2H-stacked MoS$_2$ (P63/mmc) in which arsenic substitutes for 2.08% of the sulfur atoms (impurity density 7.7×10²⁰ cm⁻³), bulk layered crystal, periodic array of neutral dopants, at the undoped r2SCAN+rVV10 lattice, site symmetry 3m / r²SCAN+rVV10 (remark: not checked against measurements) / mean bond distance between the arsenic atom and its first neighbours: 2.537 Å / off-site displacement of the arsenic atom: 0.19 Å / ⟨d$_{NN}$⟩ of the replaced atom in the pure host: 2.405 Å
diamond cubic Si in Fd-3m, N on Si's site next to Pt on Si's site, charge 0, spin 1/2, about C1 symmetry, nucleus: Si with 4 Si at 2.35 to 2.37 Å, 3.83 Å from the atom with the most spin / HSE06 (remark: this charge is never the stable one) / Voronoi atomic spin population ρ: 0.044 electrons / net s-electron spin within the atom's projector augmented-wave sphere: 0.004 electrons / p-projected spin magnetization within the atom's PAW sphere: 0.012 electrons / d-projected spin magnetization within the atom's PAW sphere: 0.002 electrons
the gas-phase reaction AsH3 + HF → AsH2F + H2 / transition-state theory on r²SCAN-D4//PBE0-D3(BJ) (remark: not checked against measurements; the barrier from the reactants' complex may be much higher) / base-10 logarithm of the per-molecule reaction rate in s⁻¹ at 200 °C and p(co-reactant) = 100 Pa: -18.8 / base-10 logarithm of the per-molecule reaction rate in s⁻¹ at 300 °C and p(co-reactant) = 100 Pa: -14.8 / base-10 logarithm of the per-molecule reaction rate in s⁻¹ at 400 °C and p(co-reactant) = 100 Pa: -11.9
amorphous Si$_3$N$_4$ with surface densities of 4.3 NH$_2$ and 4.3 NH per nm², reaction N-H* + Ru(tmm)(CO)3 → N-Ru(CO)3(tmm·H)* (Ru(tmm)(CO)3 = tricarbonyl(trimethylenemethane)ruthenium) at a full inhibitor layer of 1,2,4-triazole (bound by triazole + NH2* → C2H2N3* + NH3; 3.4 per nm²), less one molecule per cell,, 1.16 nm² cell / r²SCAN+rVV10 (remark: not checked against measurements; its edge-sharing tetrahedra may be unusually reactive; one patch of a glass that a learned potential made; the slab has a lower form) / apparent barrier (transition state vs. separated reactants): 1.04 eV / transition-state energy relative to the adsorbed state: 1.85 eV / TS energy on the inhibited surface relative to that on the uninhibited surface, each at its best site: 0.67 eV / reaction energy from the separated reactants to the adsorbed products: 0.31 eV
gas-phase dissociative ionization e⁻ + Si(iBu)Cl2 → SiCl2 + iBu⁺ (rearranged) + 2 e⁻ / ωB97M-V//ωB97X-D3(BJ) (remark: not checked against measurements; unsure, as CCSD(T) disagrees) / thermodynamic threshold (T = 0 K): 8.17 eV
D022 Al$_3$V, r2SCAN structure / r2SCAN / Sharvin conductance per unit area through the (001) plane: 0.0995 ×10¹⁵ S/m² / Sharvin conductance per unit area through the (100) plane: 0.0720 ×10¹⁵ S/m² / Sharvin conductance per unit area through the (110) plane: 0.0690 ×10¹⁵ S/m² / Sharvin conductance per unit area through the (101) plane: 0.0799 ×10¹⁵ S/m² / Sharvin conductance per unit area through the (111) plane: 0.0748 ×10¹⁵ S/m²
gaseous RhCp(N2)⁺, doublet, cation of: (cyclopentadienyl)(dinitrogen)rhodium / ωB97X-D3(BJ) / E$_{ZPE}$: 2.522 eV
RuAl in Pm$\bar{3}$m, Cr on Al's site at the antiphase boundary on (112), with a shift of 1/2[11-1], after sliding sideways from the ideal structure / r2SCAN (remark: not checked against measurements; this method probably overstates the magnetism) / ΔE$_{seg}$ (site adjacent to the fault plane, nearest position, negative = segregation favored): -0.449 eV
removal of one iodine atom from an isolated CoI(CO) molecule to leave Co(CO) / CCSD(T)//ωB97X-D3(BJ) (remark: not checked against measurements) / bond dissociation energy at 0 K: 3.40 eV
interstitial H in amorphous InGaZnO$_4$ (cooling rate of 3 × 10¹² K/s), mean over samples / HSE06 + transition-state theory with r²SCAN prefactors (remark: a learned potential made the glass; the activation energy is too high, to judge by measurements) / log D (base 10, D in cm²/s) for the +1 charge state at 100 °C: -17.9 / log D (base 10, D in cm²/s) for the +1 charge state at 200 °C: -14.4 / log D (base 10, D in cm²/s) for the +1 charge state at 300 °C: -12.1 / log D (base 10, D in cm²/s) for the +1 charge state at 400 °C: -10.5
In-Ga-Zn oxide (amorphous, 1:1:2 metal atomic ratio), O atom (neighbours Zn at 1.89 Å (which has 4 O), Zn at 1.93 Å (4 O), Zn at 2.04 Å (4 O), Zn at 2.40 Å (5 O)), defect-free, quenched sample 2, 1 eV broadening, energy scale calibrated to ZnO's measured peak / r²SCAN with half a core hole (remark: not checked against measurements; a learned potential made the glass) / X-ray absorption cross-section σ at O K-edge peak 1 of 2: 1.41 Mb / O K-edge XAS peak cross-section (peak 2 of 2): 0.60 Mb
Si in place of one Ti atom 1.3 Å below the Si-terminated C49-TiSi2(021) surface, axes a < c < b, Si relaxes off the site / BEEF-vdW on rescaled rev-vdW-DF2 geometries (remark: the same calculation in rev-vdW-DF2 missed its lab check on pure metals; the real surface would probably be partly covered by its own adatoms) / substitutional energy of Si at the Ti site (μ_Si and μ_Ti from the pure solids): 3.00 eV
oxidation of the Ge–S bond in the GeS$_2$ cluster model GeH$_2$(OH)-SGeH$_3$ by H$_2$O$_2$ in aqueous solution, 3 further explicit waters, etchant at 1 mol/L, multistep oxidation / LC-ωPBE-D3(BJ)/SMD//B3LYP-D4 (remark: this method missed its lab check; no saddle was found, so a constrained structure stands in for it) / free energy of the Ge–O bond-forming transition state TS3 relative to the isolated reactants at 25 °C: -95.3 kJ mol⁻¹
amorphous Al2O3 with 7.2 OH per nm², reaction [C2H5O]* + MoCl5 → Cl* + [C2H5O]MoCl4 at a full inhibitor layer of ethanol (bound by EtOH + OH* → C2H5O* + H2O; 5.4 per nm²), less one molecule per cell,, 1.11 nm² cell / rev-vdW-DF2//r²SCAN+rVV10 (remark: not checked against measurements; one patch of a glass that a learned potential made; the slab has a lower form) / overall reaction energy, separated reactants to separated products: 0.30 eV
gaseous (cyclopentadienyl)tris(dimethylamido)zirconium (ZrCp(NMe2)3), Zr atom (bonded to 3 N and 5 C), isolated molecule / PBEsol ΔSCF on r²SCAN+rVV10 geometries (remark: its lab check passed, but lacked some of these elements; its calibration, in a metal, may not carry over; less sure for a transition metal in a compound) / Zr 3d5/2 BE (vs. E$_{vac}$, one-point calibration to experiment): 185.19 eV
initially bare monoclinic HfO2(-111), after replacing 6.9 O per nm² by S, 1.31 nm² cell / r²SCAN+rVV10 (remark: a rebuilt layer, which a real surface needn't reach) / mean QTAIM (Bader) atomic charge of added S bonded to 3 Hf: -1.17 e / average S–Hf bond length of added S bonded to 3 Hf: 2.594 Å
reaction Ni(iPr-dad)2* → Ni(iPr-dad)* + iPr-dad* on Si-terminated NiSi2(111), iPr-dad: 1,4-diisopropyl-1,4-diazabutadiene / r²SCAN+rVV10//rev-vdW-DF2 (remark: the same calculation in rev-vdW-DF2 missed its lab check; the path may rise further; only an estimate, as no saddle converged) / forward barrier E$_a$,fwd, referenced to the adsorbed reactant: 0.80 eV / transition-state level on the energy profile, with the gas-phase reactant as zero: -0.59 eV
gaseous Si(CH3)3(OC(CF3)(CHC(CF3)(O))), 10 Pa in 100 Pa of N2 / unimolecular rate theory on CCSD(T)//PBE0-D3(BJ) (remark: the same calculation in ωB97M-V missed its lab check on main-group rates; faster routes may be missing) / upper-limit log10 k$_{tot}$ (k$_{tot}$ in s⁻¹), single-step unimolecular dissociation, all channels, 100 °C: -3.3 / upper-limit log10 k$_{tot}$ (k$_{tot}$ in s⁻¹), single-step unimolecular dissociation, all channels, 200 °C: 1.1 / upper-limit log10 k$_{tot}$ (k$_{tot}$ in s⁻¹), single-step unimolecular dissociation, all channels, 300 °C: 3.9 / upper-limit log10 k$_{tot}$ (k$_{tot}$ in s⁻¹), single-step unimolecular dissociation, all channels, 400 °C: 5.9 / temperature for an upper-limit total one-step unimolecular decomposition rate of 0.01 s⁻¹: 125 °C
α-phase PdCl$_2$(110), reaction Pd(acac)* + Cl* → Pd vacancy + PdCl(acac)(g) at a top Pd atom (originally bonded to 4 Cl), 1.55 nm² cell / r²SCAN+rVV10 (remark: not checked against measurements; a state may be metastable) / etch product desorption energy: 3.67 eV
a free-standing (-111) film of 6 cation layers cut from monoclinic (P21/c) HfO2, bare, doped with 1 Ta for Hf and 1 N for O per 44 Å² cell, dopants in the second cation layer / PBEsol on r²SCAN+rVV10 geometries (remark: the same calculation in r2SCAN+rVV10 missed its lab check) / segregation energy from the film's middle (negative if favorable): -0.214 eV per Ta
clean Ru(0001) surface, C atom (bonded to 3 H and C) of intact adsorbed MeCHO, coverage 0.99 per nm² / PBEsol ΔSCF on r²SCAN+rVV10 geometries (remark: not checked against measurements; at best metastable, as a reacted form is lower) / core-level C 1s binding-energy shift (relative to C bonded to 3 H and C in gaseous MeCHO, after adding the adsorbate-free surface's work function): -1.81 eV
surface dissociation step CH$_3$O* + * → HCHO* + H* on Al/Sc-terminated Al$_3$Sc(111) / RPBE//rev-vdW-DF2 / forward barrier E$_a$,fwd, referenced to the adsorbed reactant: 1.41 eV
5-layer stack of WSe2 in AbA CaC AbA CaC AcA stacking, sites lettered from the bottom, anions in capitals / LDA (remark: not checked against measurements; the LDA lacks long-range dispersion) / binding energy per pair of adjacent layers: 12.68 meV/Å^2
gaseous NbH4⁻, triplet, anion of: niobium tetrahydride / ωB97X-D3(BJ) / q$_{Hirshfeld}$(Nb): 0.10 e / per-atom H Hirshfeld charge: -0.28 e / Hirshfeld N$_α$ − N$_β$ for the Nb atom: 1.88 / Hirshfeld spin population on each H atom: 0.03